the reaction Al(EtCp)(CH3)* → Al(EtCp)* + CH3* on Al-terminated Ni2Al3(10-11) was studied in r²SCAN+rVV10//rev-vdW-DF2 (remark: this method puts whole depositions too far uphill; an adsorbate's ring lies on the surface, and has nearly left its metal), where its ΔE_r (each adsorbed species calculated separately) equals -0.44 eV.
Within G0W0 from r²SCAN + r²SCAN relaxation energies, a Se atom occupying an O lattice site in tetragonal barium titanate (at the 1b Wyckoff position with 2 Ti nearest neighbours, average distance 2.05 Å) (remark: the perfect host is probably unstable at 0 K; the host's gap is unsure; not converged with the cell's size; not checked against measurements) is found to have a (4+/2+) defect level above the top of the valence band of 0.99 eV.
Within DD-r²SCAN, a P–Ca defect pair (P(N)–Ca(Ga)) in gallium nitride (M_tot = 1 μ_B at q = +2, M_tot = 0 μ_B at q = +1, metastable state at q = +2) (remark: it has rearranged away from the named sites; one charge is never the lowest (negative U); such values missed their lab check) is found to have a reorganization energy in charge state +2, from the optimized geometry of charge state +1 of 0.58 eV, a Huang–Rhys factor in charge state +2, starting from the geometry of charge state +1 of 17, an effective phonon energy at charge +2, +2/+1 configuration coordinate of 29 meV, a reorganization energy in charge state +1, from the optimized geometry of charge state +2 of 0.79 eV, a Huang–Rhys factor in charge state +1, starting from the geometry of charge state +2 of 20 and an effective phonon energy at charge +1, +2/+1 configuration coordinate of 34 meV.
Within r²SCAN, an O atom (bonded to 2 In and 2 Zn; to 1 In and 2 Zn without the defect; 3.33 Å from the defect) at interstitial H (charge +1; as a hydroxyl; nearest metals Zn at 2.3 Å, Zn at 2.5 Å, In at 2.6 Å, In at 2.9 Å and Zn at 2.9 Å) in amorphous indium-zinc oxide (1:3 In:Zn) (remark: such values missed their lab check; a learned potential made the glass; includes a lasting rearrangement of the glass) is found to have a ¹⁷O C_Q of 3.12 MHz and an EFG asymmetry parameter η of 0.26.
Within DD-r²SCAN, a H–Sc defect pair (H(i)–Sc(Hf)) in ordered Hf0.5Zr0.5O2 in Pc (N↑ − N↓ equivalent to 0 μB at q = 0 and 1 μB at q = -1) (remark: one charge is never the lowest (negative U); the host also self-traps holes; such values missed their lab check) is found to have a vertical emission energy for radiative hole capture at charge state -1 of 4.61 eV.
the reaction HfI4(g) + 4 SiH3Cl(g) → HfSi2(s) + 2 SiCl2(g) + 6 H2(g) + 4 I(g) was studied in rev-vdW-DF2 (remark: this method missed its lab check, putting depositions too far uphill), where its electronic reaction energy ΔE_r equals 9.97 eV, its Gibbs free energy change at 200 °C for gaseous reactants and products each at 1 bar equals 6.13 eV, its Gibbs free energy change at 300 °C for gaseous reactants and products each at 1 bar equals 5.39 eV and its Gibbs free energy change at 400 °C for gaseous reactants and products each at 1 bar equals 4.64 eV.
t-Hf0.5Zr0.5O2:Eu (P42/nmc) with 12.5% Eu on the cation sublattice and 3.12% charge-compensating V_O on the O sublattice (zero external stress, random alloy modelled by one Hf14Zr14Eu4O62 SQS) was studied in GGA-PBEsol (remark: not checked against measurements; the tetragonal cell is distorted, and is tetragonal only on average; nearer to cubic than to tetragonal), where its pseudocubic short-axis length equals 5.119 Å, its intermediate axis length of the pseudocubic unit cell equals 5.131 Å and its long-axis lattice parameter of the pseudocubic cell equals 5.134 Å.
an O vacancy with added N near the interface of amorphous HfO2 on amorphous InGaZn4O7 (6.7 Å into the amorphous InGaZn4O7 from interface 1) was studied in HISS (remark: one site in one model; a lower structure may be missing; the defect moves or rebonds away from this site; includes a wider rearrangement of the stack; not checked against measurements), where its binding energy of N relative to a free N atom (positive if bound), charge state +2 before and after binding equals 1.29 eV.
the aqueous cleavage of the Si-H bond of SiH(SiH3)(OH)-H (a cluster model of silicon) by water (3 further explicit waters, in pure water, associative path) was studied in LC-ωPBE-D3(BJ)/SMD//B3LYP-D4 (remark: this method missed its lab check), where its free energy of activation ΔG_act (25 °C, max. rise from reactants or any prior minimum) equals 106.8 kJ/mol and its log10(k_Eyring/s⁻¹) per bond at 25 °C in pure water equals -5.9.
Within r²SCAN ΔSCF on r²SCAN+rVV10 geometries, a C atom (in C3H7O2V; bonded to H, O and 2 C) of the adsorbed product of the step O-H* + O-VO(OiPr)2* → (O)2VO(OiPr)* + iPrOH (earlier: VO(OiPr)3 binds at O-H and loses OiPr as iPrOH) on amorphous SiO2 surface at a coverage of 4.1 OH per nm² (coverage = 0.69/nm2) (remark: not checked against measurements; one small patch, and a learned potential made the glass; the surface is metastable, as it has a lower form; the product may have lower forms) is found to have a core-level C 1s binding-energy shift (relative to C bonded to H, O and 2 C in gaseous VO(OiPr)3) of 0.56 eV, an initial-state part of the C 1s shift (relative to C bonded to H, O and 2 C in gaseous VO(OiPr)3) of 1.02 eV and a final-state (screening) part of the C 1s shift (relative to C bonded to H, O and 2 C in gaseous VO(OiPr)3) of -0.46 eV.
An N atom (in C6H18N3Zr; bonded to 2 C and Zr) of the adsorbed product of the step Zr(NMe2)4 → Zr(NMe2)3* + NMe2* on clean m-HfO2(-111) (coverage = 0.76/nm2) was studied in HSE06 ΔSCF on r²SCAN+rVV10 geometries (remark: its lab check passed, but had no case like this; the product may have lower forms), where its binding energy E_b of the nitrogen 1s level with respect to the vacuum level of the surface without adsorbates (calibrated to one measured line) equals 403.07 eV.
An O atom (neighbours Ga at 1.85 Å (which has 5 O), In at 2.05 Å (5 O), In at 2.12 Å (5 O); 2.39 Å from the defect) at an O vacancy (charge +2; the missing O was bonded to 3 In and 1 Ga; nearest metals In at 2.2 Å, Ga at 2.2 Å, In at 2.3 Å, In at 2.5 Å and In at 3.3 Å) in amorphous indium-gallium oxide (3:1 In:Ga) was studied in LAK with a full core hole on r²SCAN geometries (remark: such values missed their lab check; a learned potential made the glass; the structure isn't a minimum in HSE06), where its O K-edge XAS onset shift vs. the same atom in the defect-free structure equals -0.48 eV and its O K-edge XANES centroid shift (same atom, with defect minus without) equals -0.01 eV.
Within DD-r²SCAN, a Cu atom occupying an Al lattice site in rhombohedral lanthanum aluminate (N↑ − N↓ equivalent to 0 μB at q = +2 and 1 μB at q = +1) (remark: the spin is unsure; a lower electronic state was found; such values missed their lab check) is found to have a reorganization energy in charge state +2, from the optimized geometry of charge state +1 of 0.77 eV, a Huang–Rhys factor in charge state +2, starting from the geometry of charge state +1 of 15, an effective phonon energy at charge +2, +2/+1 configuration coordinate of 41 meV, a reorganization energy in charge state +1, from the optimized geometry of charge state +2 of 0.91 eV, a Huang–Rhys factor in charge state +1, starting from the geometry of charge state +2 of 17 and an effective phonon energy at charge +1, +2/+1 configuration coordinate of 45 meV.
Within r²SCAN+rVV10, the reaction C=C + HBr → C(Br)-CH of one molecule with one C=C bond in amorphous C96H54 (a-C:H, [H] = 36 at.%) (at a representative double bond, C=C length 1.32 Å, attacked atom bonded to 3 C, far-end C bonded to 3 C making 116° and 126° with the bond) (remark: this method missed its lab check on reaction energies; the glass is a bond-switching model) is found to have an energy of reaction from the separated gas molecule and glass, negative when energetically favored of 1.84 eV.
The etch step CH3Cl(g) → CH3 (on 3 Co) + Cl (on 3 Co) (CH3Cl breaking its C-Cl bond) on Co (0001) surface, no adsorbates (surface unit cell of 0.84 nm²) was studied in r²SCAN+rVV10 (remark: the saddle covers only a later part of the step; the saddle may be that of another motion), where its atomic charge of the reacting C atom at the transition state from Bader analysis equals -0.42 e and its atomic charge of the reacting Cl atom at the transition state from Bader analysis equals -0.57 e.
one Ni interstitial in carbon-doped oxide (SiCOH) with one in four bridges being CH2 (in charge state -1, E_F = (E_VBM + E_CBM)/2, averaged over the most favourable site per cell) was studied in HSE06 on r²SCAN geometries (remark: not checked against measurements; the glass is a bond-switching model), where its solution energy (atomic Ni reference) equals 0.21 eV.
Within RPBE, a single tungsten adatom on Mo(110) whose surface layer is a quarter Pt (remark: not checked against measurements; the added element's arrangement is assumed) is found to have a minimum activation energy for surface diffusion by hopping of 1.179 eV and an exchange diffusion barrier with a surface atom of 0.945 eV.
Within RPBE//r²SCAN+rVV10, the reaction Si3H8(g) → SiH(SiH3)2* + H* (dissociative adsorption; SiH(SiH3)2 goes to the Ge atom and H to the Sn atom) at the two atoms of one dimer (bare Ge and bare Sn) on otherwise H-saturated Ge(001)(2×1) (surface cell area 2.56 nm²) (remark: not checked against measurements) is found to have an energy of adsorption before reaction, with negative values for bound states of 0.42 eV and a reaction energy with the separated reactants as the zero of energy, to the product of -0.28 eV.
Within optB88-vdW//rev-vdW-DF2, the surface reaction CHCHCCHCH* + O* ⟶ CHCHCCHC* + OH* on the Ir(100) slab (remark: the same calculation in rev-vdW-DF2 missed its lab check; a lower minimum lies just before the saddle) is found to have an activation energy relative to the separately adsorbed reactants of 0.71 eV.
gaseous MgCp(CF3) (name: (cyclopentadienyl)(trifluoromethyl)magnesium) was studied in ωB97M-V without VV10//ωB97X-D3(BJ), where its dipole moment μ equals 4.15 D.
A Ga atom (neighbours O at 1.82, 1.83, 1.83 and 1.89 Å; nearest metal Ga at 3.31 Å; 2.41 Å from the defect) at interstitial H (charge +1; as a hydroxyl; nearest metals Ga at 2.4 Å, Ga at 2.5 Å, Ga at 3.2 Å, Ga at 3.2 Å and In at 3.5 Å) in amorphous oxide with a metal composition of In:Ga:Zn = 2:3:1 was studied in HSE06 ΔSCF on r²SCAN geometries (remark: not checked against measurements; a learned potential made the glass; includes a lasting rearrangement of the glass; without the cell's charged background, about 0.2 eV higher per unit of positive charge), where its ΔBE(Ga 2p) relative to the Ga mean in the defect-free film equals 0.08 eV.
Within HSE06 on r²SCAN geometries, a Zn atom (with a share of the trapped electrons; neighbours O at 2.06, 2.16, 2.21, 2.22 and 2.41 Å; nearest metal Ga at 2.56 Å; 5.58 Å from the defect) at interstitial H (charge -1; as a hydroxyl; nearest metals Ga at 2.4 Å, Ga at 2.6 Å, Zn at 2.7 Å, Ga at 2.8 Å and In at 3.0 Å) in amorphous oxide with a metal composition of In:Ga:Zn = 1:4:1 (remark: such values missed their lab check; a learned potential made the glass; it may ionize in a larger cell; metals trap two of the electrons, and in HSE06 such forms are almost never as stable as charge +1) is found to have a C_Q(⁶⁷Zn) of -9.3 MHz and an EFG asymmetry parameter η of 0.74.
aqueous [NiF4(H2O)2]⁻ (octahedral, doublet) was studied in ωB97M-V/SMD//B3LYP-D4 with 12 explicit outer waters, where its sum of IAO charges on the outer-shell water molecules equals -0.10 e.
Within optB88-vdW//rev-vdW-DF2, Br loss from adsorbed CH3Br to give CH3* and Br* on β-Mo2N(001) with Mo/N termination (remark: not checked against measurements) is found to have a ΔE_r (each adsorbed species calculated separately) of -1.97 eV.